With PBEsol, we obtain for ScSn2NbO6 (P4/mmm) (remark: doubtful) a hole effective mass (harmonic mean over directions) of 0.391 m_0.
Calculations on a sheet of MoS2 (+3% uniaxial strain along a shortest lattice vector) with r2SCAN yield a hole effective mass (harmonic mean over directions) of 2.075 m_0, an energy difference ΔE with respect to the unstrained lattice of 9.621 meV/atom and a uniaxial membrane stress (negative in compression) of 3.497 N/m.
Calculations on SiO$_{2}$ (P6$_{2}$22, hexagonal) (+2% biaxial strain in the (0001) plane) with PBE+D3(BJ) (remark: doubtful) yield a hole effective mass (harmonic mean over directions) of 2.442 m_0.
With PBE+D3(BJ), we obtain for Sn$_{2}$Mg$_{5}$O$_{7}$ (C2/m, monoclinic) (remark: doubtful) a hole effective mass (harmonic mean over directions) of 1.355 m_0.
Calculations on Sn$_{3}$PbBa$_{2}$O$_{9}$ (P4/mmm, tetragonal) with PBEsol (remark: doubtful) yield a hole effective mass (harmonic mean over directions) of 1.631 m_0.
With PBEsol, we obtain for rocksalt AgCl (Fm-3m, cubic) (+1% biaxial strain in the (001) plane, other dimensions held) a hole effective mass (harmonic mean over directions) of 0.614 m_0.
Calculations on K5CuSe3 (P-62m) (on the lattice of K5NaSe3) with PBEsol (remark: doubtful) yield a hole effective mass (harmonic mean over directions) of 2.808 m_0.
With PBEsol, we obtain for TaK$_{2}$SbO$_{6}$ (Fm-3m, cubic) (remark: doubtful) a hole effective mass (harmonic mean over directions) of 1.323 m_0.